Simulation summary

At the r2SCAN level, Ti8CuAgZn2 (I4/mmm) shows a density of states N(E) averaged over approximately E<sub>F</sub> ± 0.4 eV of 0.743 states/eV per atom, a maximum phonon frequency at Γ (simulation cell) of 294.0 1/cm and a mixing energy relative to Ti<sub>4</sub>AgZn and Ti<sub>4</sub>CuZn in the P4/mmm structure of 13.12 meV/atom.
At the LDA+SOC level, Ca<sub>3</sub>MnCuO<sub>5</sub> (Imm2) shows a density of states N(E) averaged over approximately E<sub>F</sub> ± 0.4 eV of 0.203 states/eV per atom, a maximum local spin moment of 2.995 Bohr magnetons and a max. abs. orbital moment on a single atom of 0.013 Bohr magnetons.
According to HISS, Mo<sub>3</sub>PtS<sub>7</sub>Te (P3m1) has a density of states N(E) averaged over approximately E<sub>F</sub> ± 0.4 eV of 0.155 states/eV per atom.
According to PBEsol, Ba<sub>2</sub>AuAgAs<sub>2</sub> (Amm2) has a density of states N(E) averaged over approximately E<sub>F</sub> ± 0.4 eV of 0.136 states/eV per atom and a maximum phonon frequency at Γ (simulation cell) of 185.8 1/cm.
At the LDA level, Ni<sub>6</sub>Au<sub>3</sub>Zn<sub>2</sub>Cu (C2/m) shows a density of states N(E) averaged over approximately E<sub>F</sub> ± 0.4 eV of 1.237 states/eV per atom and a maximum local spin moment of 0.000 Bohr magnetons.
At the LDA level, TaSn<sub>3</sub>S<sub>4</sub>Se<sub>4</sub> (P3m1) shows a density of states N(E) averaged over approximately E<sub>F</sub> ± 0.4 eV of 0.478 states/eV per atom.
At the HISS level, Mo<sub>4</sub>GeSi<sub>7</sub> (Pmm2) shows a density of states N(E) averaged over approximately E<sub>F</sub> ± 0.4 eV of 0.052 states/eV per atom.
According to MS-PBEl, PtGaGe (F-43m) has a density of states N(E) averaged over approximately E<sub>F</sub> ± 0.4 eV of 0.307 states/eV per atom.
According to PBEsol, TaMo5 (P2/m) has a density of states N(E) averaged over approximately E<sub>F</sub> ± 0.4 eV of 0.528 states/eV per atom and a maximum phonon frequency at Γ (simulation cell) of 270.2 1/cm.
According to r2SCAN, Mg4Au4GaHg3 (P-43m) (remark: doubtful) has a density of states N(E) averaged over approximately E<sub>F</sub> ± 0.4 eV of 0.409 states/eV per atom.
At the BEEF-vdW level, Eu2O2S (P-3m1) shows a density of states N(E) averaged over approximately E<sub>F</sub> ± 0.4 eV of 1.736 states/eV per atom, a spin polarisation near the Fermi level of 99.57 % and a maximum local spin moment of 6.119 Bohr magnetons.
At the HISS level, HfMoGe (Pnma) (+3% biaxial strain in the (100) plane) shows a density of states N(E) averaged over approximately E<sub>F</sub> ± 0.4 eV of 0.293 states/eV per atom, a ΔE vs. the undeformed cell of 29.39 meV/atom and a half-trace of the in-plane stress tensor (compression negative) of 9.052 GPa.
According to r2SCAN, TaAu (P4/nmm) (4 + 4 superlattice) has a density of states N(E) averaged over approximately E<sub>F</sub> ± 0.4 eV of 0.543 states/eV per atom.
According to PBEsol, SrGaB<sub>2</sub>O<sub>6</sub> (R-3) has a density of states N(E) averaged over approximately E<sub>F</sub> ± 0.4 eV of 0.568 states/eV per atom.
According to v2-sregTM, Ba<sub>3</sub>CaRu<sub>2</sub>O<sub>9</sub> (P-3m1) has a density of states N(E) averaged over approximately E<sub>F</sub> ± 0.4 eV of 0.632 states/eV per atom.
According to LDA, Sc<sub>2</sub>Zr<sub>2</sub>Si<sub>3</sub>GeAs<sub>4</sub> (Fmm2) has a density of states N(E) averaged over approximately E<sub>F</sub> ± 0.4 eV of 0.531 states/eV per atom.
At the r2SCAN level, Cd<sub>2</sub>SnSe<sub>2</sub>Te (C2/m) shows a density of states N(E) averaged over approximately E<sub>F</sub> ± 0.4 eV of 0.146 states/eV per atom and a maximum phonon frequency at Γ (simulation cell) of 153.0 1/cm.
According to rMS-RPBEl, V<sub>4</sub>SiS<sub>8</sub> (F-43m) (on the lattice of V4SiSe8) has a density of states N(E) averaged over approximately E<sub>F</sub> ± 0.4 eV of 0.295 states/eV per atom, a spin polarisation near the Fermi level of -77.72 % and a maximum local spin moment of 1.052 Bohr magnetons.
At the HSEsol level, LaLuAg<sub>2</sub>Cu<sub>2</sub>Zn<sub>6</sub> (Imm2) (+1.6% biaxial strain in the (010) plane) shows a density of states N(E) averaged over approximately E<sub>F</sub> ± 0.4 eV of 0.406 states/eV per atom, a ΔE vs. the undeformed cell of 4.178 meV/atom and a half-trace of the in-plane stress tensor (compression negative) of 2.247 GPa.
According to WC, NbV<sub>2</sub> (I4<sub>1</sub>/amd) has a density of states N(E) averaged over approximately E<sub>F</sub> ± 0.4 eV of 1.319 states/eV per atom.
At the PBEsol+SOC level, Sr<sub>2</sub>AlFeO<sub>6</sub> (Fm-3m) (remark: not the ground state) shows a density of states N(E) averaged over approximately E<sub>F</sub> ± 0.4 eV of 0.251 states/eV per atom, a maximum local spin moment of 2.154 Bohr magnetons and a max. abs. orbital moment on a single atom of 0.004 Bohr magnetons.
According to PBEsol+SOC, Ti6MoWCo4 (I4/mmm) has a density of states N(E) averaged over approximately E<sub>F</sub> ± 0.4 eV of 0.957 states/eV per atom.
According to r2SCAN, B2 cobalt monoaluminide (Pm-3m) has a density of states N(E) averaged over approximately E<sub>F</sub> ± 0.4 eV of 0.433 states/eV per atom, a modulus of rigidity (Hill average) of 137.9 GPa, a Hill Young's modulus E<sub>H</sub> of 336.3 GPa, a C<sub>11</sub> of 345.2 GPa, a C<sub>12</sub> of 127.2 GPa and a C<sub>44</sub> of 161.4 GPa. Experimentally, it has a Young's modulus of 300 GPa (B2, 250 K).
According to r2SCAN+D3(BJ)+SOC, La<sub>2</sub>Y<sub>2</sub>GePTe<sub>2</sub> (P2/m) has a density of states N(E) averaged over approximately E<sub>F</sub> ± 0.4 eV of 0.294 states/eV per atom.
At the r2SCAN level, Mn2FeGe3 (Cmmm) shows a density of states N(E) averaged over approximately E<sub>F</sub> ± 0.4 eV of 0.428 states/eV per atom, a spin polarisation near the Fermi level of -4.83 % and a maximum local spin moment of 2.512 Bohr magnetons.
At the LDA level, Ta<sub>2</sub>TiCo<sub>9</sub> (P-3m1) shows a density of states N(E) averaged over approximately E<sub>F</sub> ± 0.4 eV of 1.252 states/eV per atom.
According to PBEsol, Ti<sub>3</sub>Ta<sub>2</sub>NbV<sub>3</sub>Ru<sub>3</sub> (Cmm2) has a density of states N(E) averaged over approximately E<sub>F</sub> ± 0.4 eV of 0.939 states/eV per atom, a modulus of rigidity (Hill average) of 91.00 GPa, a Hill Young's modulus E<sub>H</sub> of 238.3 GPa, a Voigt-Reuss-Hill Poisson ratio ν<sub>VRH</sub> of 0.309, an isotropic aggregate V<sub>P</sub> of 5.788 km/s and a transverse elastic wave velocity in the polycrystal of 3.041 km/s.
According to PBEsol, RuPt2Al3 (P4/mmm) has a density of states N(E) averaged over approximately E<sub>F</sub> ± 0.4 eV of 0.249 states/eV per atom and a maximum phonon frequency at Γ (simulation cell) of 410.5 1/cm.
According to HSE12, VMoGe<sub>4</sub> (C2/m) has a density of states N(E) averaged over approximately E<sub>F</sub> ± 0.4 eV of 0.275 states/eV per atom.
At the vdW-DF level, trigonal Nb2ReS8Zr (P3m1) ((0001) plane strained biaxially by -0.8%) shows a density of states N(E) averaged over approximately E<sub>F</sub> ± 0.4 eV of 0.612 states/eV per atom.
According to r2SCAN+rVV10, YScTe (P4/nmm) has a density of states N(E) averaged over approximately E<sub>F</sub> ± 0.4 eV of 0.796 states/eV per atom.
At the optB88-vdW level, V6Mn4CoPd (I4/mmm) shows a density of states N(E) averaged over approximately E<sub>F</sub> ± 0.4 eV of 1.125 states/eV per atom, a spin polarisation near the Fermi level of 20.09 % and a maximum local spin moment of 1.185 Bohr magnetons.